Simulation summary

crystal	system	functional	remark	result
monoclinic hafnium dioxide	Ru atom occupying a Hf lattice site (Ru_Hf), N↑ − N↓ equivalent to 2 μB at q = 0 and 1 μB at q = -1	HSE06 + one-dimensional multiphonon theory	the host also self-traps holes; from an extrapolated curve; other routes probably dominate; such values missed their lab check badly, and real capture can be far faster	σp (direct multiphonon, 300 K, q = -1) 1.7e-22 cm²; σp (direct multiphonon, 150 K, q = -1) 5e-23 cm²; σp (direct multiphonon, 450 K, q = -1) 1.5e-21 cm²; nonradiative hole capture coefficient at room temperature, direct multiphonon emission, for a centre initially in charge state -1 1.2e-15 cm³/s; local Arrhenius activation energy of the cross-section for capturing a hole at charge -1, near 300 K 0.10 eV
Ca substituting for Al at the (10-14) twin boundary in corundum Al2O3	most stable site, charge -1, one solute atom per 0.67 nm²	DFT (r2SCAN)	no finite-size charge correction; the two grains differ in potential	r_min(Ca–O) measured from the solute 2.16 Å; r_min(Ca–Al) measured from the solute 2.81 Å; net Bader charge of the Ca solute 1.54 e; Voronoi atomic volume of segregated Ca 10.9 Å³
gas-phase negative ion production via e⁻ + C2F5CH=CH2 → CF3CF2CHCH + H⁻	parent molecule: 3,3,4,4,4-pentafluoro-1-butene	B2GP-PLYP-D3(BJ)//ωB97X-D3(BJ)	not checked against measurements	thermochemical onset at 0 K 4.23 eV
gas-phase reaction CH3C(CH3)C(CH3)CH3 → CH3C(CH2)C(CH3)CH3 + H	-	a collision-limit estimate on PBE0-D3(BJ) with Lindemann falloff	not checked against measurements	log k upper limit (base 10, k in s⁻¹) at 300 °C and 100 Pa N2 -14.0
amorphous indium gallium zinc oxide with an atomic ratio of In:Ga:Zn = 3:2:1	H atom (neighbours Ga at 1.81 Å (which has 4 O), In at 1.95 Å (5 O); nearest O at 2.40 and 2.47 Å) at interstitial H (charge -1; as H on metal; nearest metals Ga at 1.8 Å, In at 2.0 Å, Zn at 2.4 Å, In at 2.5 Å and Ga at 2.8 Å)	HSE06 on r2SCAN geometries	such values missed their lab check, which had only other elements; a learned potential made the glass; usually not the lowest form at this charge; includes a lasting rearrangement of the glass	nuclear quadrupole coupling constant C_Q of ²H 0.061 MHz; ηQ 0.12
amorphous indium gallium zinc oxide with an atomic ratio of In:Ga:Zn = 1:3:2	12 non-hydroxyl O atoms (those within 4 Å of the defect) at interstitial H (charge -1; as a hydroxyl; nearest metals Zn at 2.6 Å, Ga at 2.6 Å, Ga at 2.7 Å, In at 3.3 Å and In at 3.3 Å)	DFT (r2SCAN)	not checked against measurements; a learned potential made the glass; metals trap two of the electrons, and in HSE06 such forms are almost never as stable as charge +1; without the cell's charged background, about 0.2 eV higher per unit of positive charge	mean initial-state chemical shift in O 1s binding energy with respect to the same sites in the defect-free host -0.03 eV
the gas-phase dissociative electron attachment e⁻ + InHCl2 → InHCl⁻ + Cl	-	CCSD(T)//ωB97X-D3(BJ)	not checked against measurements	thermochemical onset at 0 K 1.69 eV
near-interface Si dangling bond backed by three Si, HfSiO4 on Si(001)	0.5 Å into the Si from interface 2, the lower (001) face of Si against HfSiO4, total charge 0, reaction: Si• + H2 → Si-H + H	DFT (r2SCAN)	one path at one site in one model; the released atom ends up bonded, not free; an end point may not be fully relaxed; more than one step, with one saddle converged; the same calculation in HSE06 missed its lab check	ΔETS vs. DB⁰ + H2(g) 1.11 eV